At the PET-OMat-S+D3(BJ) (machine-learned potential) level, the (110) surface plane of zincblende gallium antimonide (13.0 Å slab) shows a specific surface energy of 0.7 J m⁻². According to PET-OMat-S (machine-learned potential), a neutral C interstitial in Mo3TlTe3 (P63/m) (28-atom cell, from the pure elements) has a defect formation enthalpy ΔHf of 1.3 eV. According to LDA, MnZn₃S₄ (Pm3̄m, #221) (remark: doubtful) has a DOS within ~0.4 eV of EF of 0.252 states/eV per atom and a spin polarization near EF of -24.08 %. At the PBEsol level, HfTa3 (Cmmm) shows a DOS within ~0.2 eV of EF of 1.480 states/eV per atom. At the r2SCAN level, the (112̄0) surface plane of TiCrSb₂ (P3̄m1, #164) (4.0 Å slab) shows a magnetic moment per atom of 1.0 μ_B/atom. At the PBE level, ordered AlSb₀.₂₅P₀.₂₅As₀.₅ (Pm, #6) shows a bulk modulus B0 of 64 GPa. According to PBE, BaCaTiNbO₆ (Pmmm, #47) has a volume of 13 Å³ per atom. At the r2SCAN level, the neutral Zn vacancy in smithsonite (zinc carbonate) (simulation box of 40 atoms) shows a mean radial displacement of the defect's first coordination shell (positive outward) of 0.131 Å and a largest displacement of a host atom of 0.171 Å. According to r2SCAN+D3(BJ), Li9Al4 (C2/m) has a DOS within ~0.4 eV of EF of 0.237 states/eV per atom. At the PBEsol level, the (100) surface of LaScAl2O6 (Imm2) (10.6 Å film) shows a mean nearest-neighbour distance of 1.952 Å, a distance between the top and bottom atomic planes of the slab of 9.604 Å and a minimum atomic pair distance r_min of 1.793 Å. In experiments on WO2 (P21/c), the formation enthalpy is -590 kJ/mol (298 K). According to AM05, rutile tungsten dioxide (P4₂/mnm, #136) has an E_f of -1.9 eV atom⁻¹. At the PBEsol level, the (010) surface of PtPdSi2 (Pmc21) (12.0 Å film) shows a DOS within ~0.2 eV of EF of 0.482 states/eV per atom. At the LDA level, the (100) surface of PtNiGe2 (Pmn21) (3.6 Å film) shows a DOS within ~0.4 eV of EF of 0.503 states/eV per atom. According to PBE, a neutral Nb vacancy in Ta3NbN4 (Cmm2) (32-atom cell, from the pure elements) has a defect formation enthalpy ΔHf of 3.4 eV. According to HSE06@PBE, Cs₂AgBi (Cmcm, #63) has a calculated energy band gap of 1.2 eV. According to LDA, the (100) surface plane of Hf₃WO₈ (Cmmm, #65) (10.2 Å slab) has a DOS within ~0.2 eV of EF of 0.664 states/eV per atom.